First-principles data

Within Slack's formula on r2SCAN's elastic constants, BeGa2GeN4 (P-42m) is found to have a κ_lat at 300 K from Slack's equation of 37.5 W/(m K).